Calculated properties

| crystal | space group | case | theory | result |
|---|---|---|---|---|
| tetragonal Pd2NiGa | P4/mmm, No. 123 | - | r2SCAN+SOC | density of states within about 0.2 eV of the Fermi level 0.633 states/eV per atom; largest spin moment on one atom 0.629 μB; largest orbital moment on one atom, in size 0.049 μB |
| orthorhombic Mn2C | Pnnm, No. 58 | uniaxial strain ε = +0.8% along [010] | PBEsol | density of states within about 0.2 eV of the Fermi level 1.208 states/eV per atom; spin polarisation near the Fermi level 40.01 %; largest spin moment on one atom 1.563 μB; magnetocrystalline anisotropy (positive for an easy axis) -0.107 meV/atom; magnetocrystalline anisotropy per volume (positive for an easy axis) -1.834 MJ/m³; orbital moment of the most magnetic element 0.006 μB |